According to PET-OMAD-S+D3(BJ) (machine-learned potential), orthorhombic sodium tetrachloromercurate in Cmmm, orthorhombic has an energy of formation of -1.40 eV/atom.
According to r2SCAN, monoclinic ordered Na₀.₅Rb₀.₅BiTe₂ in C2, monoclinic has an energy of formation of -0.61 eV/atom.
According to PBEsol, Cu2TiBr6 in R-3 (remark: doubtful: it includes the strain energy of another functional's geometry) has an energy of formation of -0.89 eV/atom.
At the PBEsol level, cubic AlZnAuSc in F4̄3m, cubic shows an energy of formation of -0.57 eV/atom.
According to r2SCAN, B19 IrMo in Pmma, orthorhombic has an energy of formation of -0.35 eV/atom.
According to r2SCAN, hexagonal Ni₆ZrSi₄ in P6̄m2, hexagonal has an energy of formation of -0.67 eV/atom.
At the PBEsol level, ZrRuNiZn in Pmmm shows an energy of formation of -0.41 eV/atom.
According to r2SCAN, TaRuCoAl in P4mm has an energy of formation of -0.48 eV/atom.
According to AM05, orthorhombic Zn₂PtNiSr in Cmcm, orthorhombic has an energy of formation of -0.36 eV/atom.
According to optB88-vdW, tetragonal SnTiZr in P4/nmm, tetragonal has an energy of formation of -0.44 eV/atom.
At the HSE06+D3(BJ) level, Ge2STe3 in Cm shows an energy of formation of -0.05 eV/atom.
At the PBEsol level, cubic rubidium hexafluorotantalate in Fm3̄m, cubic shows an energy of formation of -3.27 eV/atom.
At the TPSS level, HfSH2 in Pmn21 (remark: doubtful: it includes the strain energy of another functional's geometry) shows an energy of formation of -0.93 eV/atom.
According to r2SCAN+SOC, tetragonal CuAu₅ in P4/mmm, tetragonal has an energy of formation of -0.02 eV/atom.
At the PBEsol level, Y2RuCo3 in R-3m shows an energy of formation of -0.21 eV/atom.
At the SCAN level, Sc4Te3 in R-3m (remark: doubtful: it includes the strain energy of another functional's geometry) shows an energy of formation of -0.98 eV/atom.
At the r2SCAN level, tetragonal Ba₂RbSbO in P4/mmm, tetragonal shows an energy of formation of -1.68 eV/atom.
According to LDA, tetragonal In₂AuTi in P4/mmm, tetragonal has an energy of formation of -0.30 eV/atom.
At the WC level, trigonal ordered Sn₀.₃₇₅Ge₀.₂₅Si₀.₃₇₅ in P3m1, trigonal shows an energy of formation of 0.16 eV/atom.
At the PBEsol level, monoclinic thallium hafnium bromide in C2/m, monoclinic shows an energy of formation of -1.31 eV/atom.
According to r2SCAN, monoclinic In₂ScLuN₄ in P2/m, monoclinic has an energy of formation of -1.03 eV/atom.
At the r2SCAN level, tetragonal ZnAu₂Y₃ in P4/mmm, tetragonal shows an energy of formation of -0.76 eV/atom.
At the PBEsol level, hexagonal BiLiSr in P6̄m2, hexagonal shows an energy of formation of -0.77 eV/atom.
At the r2SCAN+rVV10 level, ScZrRuCu in P4mm shows an energy of formation of -0.45 eV/atom.
At the GAM level, monoclinic ordered Cs₀.₂₅Rb₀.₂₅K₀.₅CdAs in C2/m, monoclinic shows an energy of formation of -0.24 eV/atom.
According to MACE-MPA-0 (machine-learned potential), PtPdNi4 in F-43m has an energy of formation of 0.02 eV/atom.
According to RPA@r2SCAN, hexagonal InKO₂ in P6₃/mmc, hexagonal has an energy of formation of -1.85 eV/atom.
According to PBEsol, FeB-type titanium monosilicide has an energy of formation of -0.85 eV/atom. When it is measured, the formation enthalpy is -39.2 kcal/mol (orthorhombic).
According to HSE06, monoclinic ordered MgSiP₀.₅SbAs₀.₅ in C2, monoclinic has an energy of formation of -0.24 eV/atom.
At the PET-OMAD-S (machine-learned potential) level, monoclinic ordered AgGaSe₀.₅Te₁.₅ in C2, monoclinic shows an energy of formation of -0.26 eV/atom.
At the HSE06 level, Ni4SiAs3 in P-6m2 (remark: doubtful: it includes the strain energy of another functional's geometry) shows an energy of formation of -0.37 eV/atom.
At the SCAN+rVV10 level, tetragonal InAuAg₂ in P4/mmm, tetragonal shows an energy of formation of -0.13 eV/atom.